DFT results

Task: estimate the DFT-PBEsol result for a neutral V_Au center (site 2 of 2) in MgAu₆In in P-6m2 (24 atoms per supercell) (remark: doubtful).
Answer: N(E) within ~0.4 eV of E_F 0.342 states/eV per atom